Computed values

orthorhombic lutetium tungstate, (100) surface by r2SCAN => adsorption energy of H2O on a metal or metalloid ion -1.26 eV, adsorption energy of CO on a metal or metalloid ion -0.49 eV, adsorption energy of CO on a metal or metalloid ion less that of H2O 0.76 eV
intermetallic BaPd3Cu2 in P6/mmm, (30-31) surface by PBEsol => work function 3.80 eV
As1 Se2 in C2 by optB86b-vdW => net magnetic moment 0.00 μB/atom
chalcopyrite CdGeP2 in I-42d by r2SCAN => formation energy -0.17 eV/atom; vs expt.: formation enthalpy -97.2 kJ/mol
LaLu15Zr16O56 (lanthanum lutetium zirconium oxide) in C2 by r2SCAN => density 6.11 g/cm³, energy above competing phases 134 meV/atom, cohesive energy 7.30 eV/atom
Sr4Cu2O7 (strontium copper oxide) in P2_1/c, V_O× defect by r2SCAN+rVV10 => change of the net moment by a vacancy 0.00 μB
MgZr3O in Cmcm by PBEsol => bulk modulus 109 GPa
Co4Ir in I4/m, (101) surface by r2SCAN => work function 4.51 eV
Al2 C3 N6 in R-3c by DD-RSH-CAM => theoretical excess of the least direct gap over the band gap by DD-RSH-CAM 0.02 eV
CdSb2 (cadmium antimonide) in I4_122 by r2SCAN+rVV10 => volume 31.4 Å³/atom
CaZn4O5 (calcium zinc oxide) in P3m1 by r2SCAN+rVV10 => formation energy -1.88 eV/atom
BaTi5O11 (barium pentatitanate) in P2_1/c by evGW0 from r2SCAN => least direct gap by evGW0 4.84 eV
O5 Ra3 Si1 in I4/mcm by r2SCAN => theoretical least direct gap 3.85 eV
B16 Ni8 O48 Sn7 V1 in R-3 by r2SCAN+U (remark: the magnetic order is undecided) => largest atomic moment 1.74 μB, magnetisation 0.02 T, lead of parallel spins over the best other order -3 meV per magnetic atom
Al2SiTe in I-42d, (110) surface by the study of adsorption in HSE06+D4 (starting from r2SCAN's structures) => adsorption energy of H by HSE06+D4 -0.18 eV
Be1 N4 Si2 Zn1 in Pc by HSE06 => complexity factor of the electrons in HSE06 1, electron mass in HSE06, in the lightest direction 0.40 mₑ, electron mass in HSE06, in the heaviest direction 0.45 mₑ, least vertical distance from the electrons' band to the next, near its edge, in HSE06 0.83 eV, assured complexity factor of the electrons in HSE06 1, assured density-of-states mass of the electrons in HSE06 0.41 mₑ
Zn3Se2S in Cmc21, (310) surface by r2SCAN+rVV10 => surface energy 0.55 J/m2
double perovskite La2ZnRhO6 by r2SCAN => formation energy -2.51 eV/atom
Nb36PtSi23 (niobium platinum silicide) in Pmm2 by r2SCAN => shear modulus 120 GPa, Young's modulus 300 GPa
intermetallic Mg2IrAl3 in P6_3/mmc by r2SCAN => shear modulus 61 GPa, Young's modulus 153 GPa
wolframite-type scandium orthotantalate, Sb_O defect by the study of a defect (r2SCAN, along one configuration coordinate) => width of the defect's emission band at half its height, at 300 K 0.58 eV, defect's Huang-Rhys factor 13.7
Na2Sn4O9 (sodium tin oxide) in P-3c1 by HSE06 => theoretical band gap 3.47 eV
ordered Ag2Mg0.125Zn0.875SiSe4 in I-4 by r2SCANh => formation energy -0.54 eV/atom
Cs7RbMg4(SeO4)8·24H2O in P1 by HSE06 => theoretical band gap with spin-orbit coupling 6.18 eV